Computed values

VNbO4 (space group P-421m) (spin polarization neglected) was studied in r2SCAN meta-GGA (remark: doubtful: it includes the strain energy of another functional's geometry), where its energy relative to the solution obtained from ferromagnetic initial spins equals 788.1 meV per V atom.
Within LDA+U, PbVO3 (space group P4mm) (no spin) (remark: doubtful) is found to have an energy relative to the solution obtained from ferromagnetic initial spins of 592.8 meV per V atom.